Within DFT-r2SCAN, tetragonal Rb$_{2}$LaReN$_{4}$ (I$\bar{4}$) is found to have a formation energy per atom of -0.75 eV/atom.
rhombohedral Pt$_{3}$AuAs$_{8}$ (R$\bar{3}$) was studied in DFT-PBEsol, where its formation energy per atom equals -0.40 eV/atom.
rhombohedral ordered AlP$_{0.8}$As$_{0.2}$ (R$\bar{3}$m) was studied in r2SCAN+SOC (remark: doubtful: it includes the strain energy of another functional's geometry), where its formation energy per atom equals -0.36 eV/atom.
C18H16Se2 (P21/c) was studied in rVV10, where its formation energy per atom equals -0.07 eV/atom.
monoclinic In$_{2}$Ga$_{4}$Te$_{3}$S$_{3}$ (Cm) was studied in DFT (LDA) (remark: doubtful: it includes the strain energy of another functional's geometry), where its formation energy per atom equals -0.44 eV/atom.
Within DFT-r2SCAN, rhombohedral ZnIn$_{4}$Sb$_{4}$S (R3m) is found to have a formation energy per atom of -0.28 eV/atom.
rhombohedral ZrTiC (R3m) was studied in DFT-r2SCAN, where its formation energy per atom equals -0.75 eV/atom.
Measurements on Ag3Sn (ε, Pmmn) find a formation enthalpy of -16.7 kJ/mol (298 K, nominal composition Ag0.744Sn0.256, tin solution calorimetry). orthorhombic Ag$_{3}$Sn (Imm2) was studied in DFT-HSE06 (remark: doubtful: it includes the strain energy of another functional's geometry), where its formation energy per atom equals 0.02 eV/atom.
Co7Pt (Fmm2) was studied in LAK (remark: doubtful: it includes the strain energy of another functional's geometry), where its formation energy per atom equals -0.01 eV/atom.
rhombohedral TaNb$_{5}$N$_{6}$ (R3) was studied in PET-OMat-S (machine-learned potential), where its formation energy per atom equals -0.73 eV/atom.
Within DFT-HSE06, tetragonal Hg$_{2}$GeSe$_{4}$ (I$\bar{4}$2m) is found to have a formation energy per atom of -0.32 eV/atom.
cubic MnIrCoGe (F$\bar{4}$3m) was studied in RPA@PBEsol (remark: doubtful: it includes the strain energy of another functional's geometry), where its formation energy per atom equals -0.29 eV/atom.
tetragonal ordered Cd$_{0.8}$Hg$_{0.2}$Se (I4/mmm) was studied in DFT-PBEsol, where its formation energy per atom equals -0.39 eV/atom.
Within rVV10, monoclinic C$_{14}$H$_{18}$Ag$_{2}$Cl$_{4}$P$_{2}$ (C2/m) is found to have a formation energy per atom of -0.17 eV/atom.
monoclinic Rb$_{2}$PbHfSe$_{4}$ (P2/m) was studied in PET-OMat-S (machine-learned potential), where its formation energy per atom equals -1.12 eV/atom.
CoCuAl (Imma) was studied in DFT-r2SCAN (remark: doubtful: it includes the strain energy of another functional's geometry), where its formation energy per atom equals -0.07 eV/atom.